Simulation summary

formula & space group & functional & result \\
\hline
AlGaSe$_3$TeZn & P1 & r2SCAN+rVV10 & ΔE$_{hull}$ 29 meV atom⁻¹; crystal binding energy relative to isolated atoms 3.49 eV per atom; crystal density 4.92 g/cc; heat of formation with spin-orbit effects included -0.757 eV per atom \\
AlCrIrO$_6$ & P4$_2$nm & r2SCAN+U & hole eff. mass (ab plane) 2.1 mₑ; c-axis hole effective mass 3.0 mₑ \\
PSrTe$_3$ & P2$_1$/c & r2SCAN+rVV10 & electron effective mass 0.74 mₑ \\
Hf3TiC4 & Cmmm & r²SCAN & ratio of absorption cross-section to particle volume for a small sphere suspended in water at wavelengths of 400 to 700 nm 15 μm²/μm³; ratio of absorption cross-section to particle volume for a small sphere suspended in water at wavelengths of 700 to 1350 nm 6.7 μm²/μm³ \\
Rb2Ni2UTe4 & P-1 & r2SCAN+rVV10 & ΔE$_{hull}$ 55 meV atom⁻¹; crystal binding energy relative to isolated atoms 3.86 eV per atom; crystal density 6.25 g/cc; heat of formation with spin-orbit effects included -0.794 eV per atom \\
CuIrRhSi & F-43m & r²SCAN & Re ε$_r$ at 633 nm wavelength -0.64; ε$_2$ at 633 nm 21 \\
As$_2$SiV$_4$ & I4/mcm & r²SCAN & principal EFG component V$_{zz}$ at the V site 2.39 ×10²¹ V/m²; asymmetry parameter η of the V EFG tensor 0.24; magnitude of C$_Q$(V) 3.00 MHz; position of the highest-frequency peak in the vanadium NQR spectrum 0.639 MHz; principal EFG component V$_{zz}$ at the Si site 2.19 ×10²¹ V/m²; asymmetry parameter η of the Si EFG tensor 0.00 \\
CaGeNiSi$_2$ & I4mm & r²SCAN & formation energy per atom -0.5 eV per atom \\
CeS$_5$U$_2$ & Pna2$_1$ & r²SCAN & magnetisation μ$_{0M}$ 0.38 T \\
C$_4$H$_{12}$O$_{10}$Sr & P-1 & r2SCAN+rVV10 & mean atoms-in-molecules (AIM) basin volume for Sr 16.5 Å³; mean atoms-in-molecules (AIM) basin volume for H 2.5 Å³; mean atoms-in-molecules (AIM) basin volume for C 5.6 Å³; mean atoms-in-molecules (AIM) basin volume for O 17.1 Å³ \\
Cl$_8$Cs$_3$Pu$_2$ & P-1 & r2SCAN+rVV10 & separation of the two highest valence bands in the VBM spin channel 0.40 eV \\
LuZrGe4 & Amm2 & r²SCAN & ρλ product along the least favorable axis 47.3 ×10⁻¹⁶ Ω m² \\